First-principles data

Crystal  Space group  Case  Theory  Remark  Result
hydroxylated wurtzite ZnO(0001) surface with 5.6 OH per nm² in bridge sites  -  O atom (in OH; bonded to H, and to 3 Zn of the surface) of reacted HCOOH (split into OH (on Zn) and CHO (on O and Zn)), surface concentration Γ = 0.92 nm⁻²  PBEsol ΔSCF on r2SCAN+rVV10 geometries  the slab has an unscreened polarization field; the slab's own field lowers the top's lines by roughly 0.2 eV against the substrate's; other products may be lower  core-level O 1s binding energy (from the vacuum level of the adsorbate-free surface, calibrated to one measured line) 534.60 eV; core-level O 1s binding-energy shift (relative to the substrate's own line) 1.08 eV
ZrN  Fm-3m  He_i, p(He) = 1 bar, compound formation neglected  PBEsol on rescaled r2SCAN geometries  not checked against measurements  log10 of the solubility in He atoms per host atom (100 °C) -61.0; log10 of the solubility in He atoms per host atom (400 °C) -36.7; log10 of the solubility in He atoms per host atom (800 °C) -25.5
hydroxylated monoclinic ZrO2(001), with 7.5 bridging OH per nm²  -  C atom (in C4H10AlO; bonded to 3 H and Al) of the adsorbed product of the step O-H* + AlMe2(OiPr) → O-AlMe(OiPr)* + CH4, coverage 0.93 per nm²  PBEsol ΔSCF on r2SCAN+rVV10 geometries  not checked against measurements; the product may have lower forms  core-level C 1s binding-energy shift (relative to C bonded to 3 H and Al in gaseous AlMe2(OiPr)) -1.43 eV
HfZrO4  Pc  C_O, on the O site with 2 Hf + 2 Zr neighbours at a mean 2.19 Å, and after electron capture on the O site with 2 Hf + 2 Zr neighbours at a mean 2.19 Å, net spin 0 μB at charge +4 and 1 μB at charge +3, metastable at charge +3  DD-r2SCAN  it has rearranged away from the named sites; from an extrapolated curve; such values missed their lab check  relaxation energy (charge +3, from the geometry of charge +4) 1.23 eV; Huang Rhys factor (charge +3, from the geometry of charge +4) 47
silanol-terminated SiO2(101) in the α-cristobalite structure, α_OH = 4.9 OH/nm² (single silanols only)  -  reaction O-V(NMe2)3* → O-V(NMe2)(NMeCH2)* + HNMe2 (hydrogen transfer between ligands; following O-H* + V(NMe2)4 → O-V(NMe2)3* + HNMe2; the grafted V is bonded to one O of the surface), cell cross-section 1.63 nm² parallel to the surface  r2SCAN+rVV10  the reference surface isn't in its lowest form  zero-point correction to the activation barrier (from the start of the path) -0.13 eV
product complex (PC) for AlCl3 + HBr → AlBrCl2 + HCl (protolysis, gas phase)  -  spin multiplicity 1  PW6B95-D3(BJ)//ωB97X-D3(BJ)  not checked against measurements  enthalpy at 298 K relative to the separated reactants -33.6 kJ/mol
bare Ge(100), with buckled dimers (p(2×2))  -  reaction ZnEt* → Zn* + Et* (further dissociation; following ZnEt2 → ZnEt* + Et*; the grafted Zn is bonded to one Ge of the surface), 1.28 nm² cell  RPBE//r2SCAN+rVV10  not checked against measurements  reaction energy -0.14 eV
cubic BAs  F-43m  interstitial Fe, charge +1, 3 unpaired electrons, no free-carrier scattering, 1e20 defects/cm³  r2SCAN + T-matrix and Boltzmann transport  this method missed its lab check on dopants that give free carriers; leaves out scattering by the defect's spin or reorientation; rough, as its electronic state depends on the k-points  lattice thermal conductivity at 300 K (with only the defect's force-constant change, as if it had no mass) 164 W/(m K)
indium gallium oxide (amorphous, 1 In per 1 Ga)  -  O atom (bonded to 2 In and 2 Ga; 2.81 Å from the defect) at interstitial H (charge -1; as H on metal; nearest metals Ga at 1.5 Å, Ga at 1.7 Å, Ga at 2.9 Å, In at 3.0 Å and In at 3.3 Å)  r²SCAN  not checked against measurements; a learned potential made the glass; usually not the lowest form at this charge; without the cell's charged background, about 0.2 eV higher per unit of positive charge; with the core hole its sign may differ  initial-state O 1s binding-energy shift (relative to its element's mean in the defect-free film) 0.12 eV; initial-state O 1s binding-energy shift (relative to the same atom without the defect) -0.17 eV
amorphous Ga-Zn oxide (Ga:Zn = 5:1)  -  Ga atom (bonded to 4 O and 1 H; to 5 O without the defect; 1.77 Å from the defect) at an O vacancy holding one H (charge +1; as H on metal; the missing O was bonded to 3 Ga; nearest metals Ga at 1.9 Å, Ga at 2.0 Å, Ga at 2.3 Å, Ga at 3.4 Å and Ga at 3.4 Å)  r²SCAN  not checked against measurements; a learned potential made the glass; without the cell's charged background, about 0.2 eV higher per unit of positive charge; with the core hole its sign may differ  initial-state Ga 1s binding-energy shift (relative to its element's mean in the defect-free film) 0.17 eV; initial-state Ga 1s binding-energy shift (relative to the same atom without the defect) 0.44 eV
NiAl  Pm-3m  complex of substitutional Cl_Ni with off-centre O_Ni, CsCl structure, 108-atom host supercell, relaxed distance 2.65 Å, ideal site distance 2.86 Å, 2 common host neighbors, O with 4 Al and 1 Ni neighbors  PBEsol on rescaled r2SCAN geometries  not checked against measurements; may include binding to the vacancy beside O; the interaction reaches far, so further shells and periodic images may matter  binding energy (positive if they attract) 0.482 eV
adsorbate-free Mo(110)  -  band of the symmetric C-H stretch of CH3 bonded to three Mo (one mode per cell) at the reacting site before the step Me* + H* → CH4 (earlier: CH4 dissociates at a bond to H), cell covering 1.1 square nanometres  rev-vdW-DF2  -  mean length of the stretching bonds 1.130 Å